DFT results

DFT-r2SCAN run on As1 Ge1 V2 in P2₁/m finished: largest atomic moment = 1.69 μB, magnetisation = 0.00 T, size of the spin polarisation at Fermi level = 0.00 %